Computed values

Within HSE06, TiPtNiZn (I-4m2) (-1.5% uniaxial strain along [100]) (remark: doubtful: the average over energy may be far from the value at the Fermi level itself, and can even change the other way) is found to have a density of states N(E) averaged over approximately E_F ± 0.2 eV of 0.111 states/eV per atom.
Sn2In2STe4 (P-3m1) was studied in r²SCAN+rVV10, where its density of states N(E) averaged over approximately E_F ± 0.2 eV equals 0.086 states/eV per atom.
La2YFe2RuSi6 (C2/m) was studied in PBEsol, where its bulk modulus B_0 equals 130 GPa.
Sr2TiRuO6 (Fm-3m) was studied in PBEsol, where its atomic volume equals 11.8 Å3/atom.